Simulation summary

When RuBC (space group Pmm2) (1 + 1 superlattice) is calculated with RPA@r2SCAN, the heat of formation is 0.39 eV per atom. When Ga2Zn2O5 (space group R3m) is calculated with DFT (r2SCAN), the heat of formation is -1.87 eV per atom. We ran WC on Nb3Ta3Te2 (space group R32) (1 + 1 superlattice) (remark: doubtful: it includes the strain energy of another functional's geometry) and found that its heat of formation is -0.10 eV per atom. We ran DFT (PBEsol) on FeLa2Ba (space group R3m) and found that its heat of formation is 0.16 eV per atom. We ran DFT (r2SCAN) on RhPtAg (space group P2/c) (2 + 2 superlattice) and found that its heat of formation is 0.07 eV per atom. When CdNb2Zr (space group P42/mmc) is calculated with DFT (r2SCAN), the heat of formation is 0.11 eV per atom. We ran DFT (r2SCAN) on ZnNi2Fe2Ta (space group Imm2) (1 + 1 superlattice) (remark: doubtful) and found that its heat of formation is -0.06 eV per atom. We ran DFT (PBEsol) on MgCaSrBa (space group Pmm2) (3 + 3 superlattice) and found that its heat of formation is -0.02 eV per atom. When CuPdPtCo2Si (space group P-4m2) (2 + 2 superlattice) is calculated with DFT (PBEsol), the heat of formation is 0.04 eV per atom. We ran MACE-MPA-0 (machine-learned potential) on SrO2 (space group C2/c) and found that its heat of formation is -2.08 eV per atom. In experiments on SrO2 (I4/mmm), the formation enthalpy is -153.6 kcal/mol (298 K). When Co4TiZr (space group F-43m) is calculated with DFT (PBEsol), the heat of formation is -0.35 eV per atom. When LuYH2ClI3 (space group P3m1) (2 + 2 superlattice) is calculated with MACE-MPA-0+D3(BJ) (machine-learned potential), the heat of formation is -1.63 eV per atom. We ran mBEEF on Fe3Pd4Ni (space group I4/mmm) (remark: doubtful: it includes the strain energy of another functional's geometry) and found that its heat of formation is -0.19 eV per atom. We ran DFT (PBEsol) on In2CaBa2Sb4 (space group C2/m) and found that its heat of formation is -0.74 eV per atom. We ran DFT (r2SCAN) on PtPdV6 (space group Pm-3) (1 + 1 superlattice) and found that its heat of formation is -0.31 eV per atom. We ran PET-OMAD-S (machine-learned potential) on LaCaSe2 (space group P4/mmm) and found that its heat of formation is -1.94 eV per atom.